* In₃Zr₃Hf₂ [Immm]: r2SCAN B_0 105 GPa
* PdMnGe [P6̄2m]: r2SCAN B_0 120 GPa
* Mn2Fe7 [P-3m1]: r2SCAN B_0 140 GPa
* Be₄Te₃Se [I4̄2m]: r2SCAN B_0 64 GPa